Computed values

* CaAuB in P-6m2, #187, in the unit cell of CaIrB: DFT-PBEsol N(E) within ~0.2 eV of E_F 0.578 states/eV per atom, Drude plasma energy ħω_p averaged over directions 6.866 eV, in-plane Drude plasma frequency 8.262 eV, ħω_p,c 2.214 eV, direction-averaged ρλ 8.863 10⁻¹⁶ Ω m², in-plane ρλ product 6.306 10⁻¹⁶ Ω m²